DFT results

amorphous InGaZnO4 generated with a cooling rate of 270 K/ps, O atom (bonded to 2 In, 1 Ga and 1 Zn; to 1 In, 1 Ga and 1 Zn without the defect; 3.67 Å from the defect) at an O vacancy holding one H (charge -1; as H on metal; the missing O was bonded to 1 In and 3 Zn; nearest metals In at 1.6 Å, In at 1.8 Å, Zn at 2.0 Å, Zn at 3.6 Å and In at 3.9 Å) / HSE06 on r2SCAN geometries (remark: such values missed their lab check; a learned potential made the glass; metals trap two of the electrons, and in HSE06 such forms are almost never as stable as charge +1; includes a lasting rearrangement of the glass) / ¹⁷O QCC (C_Q) 4.31 MHz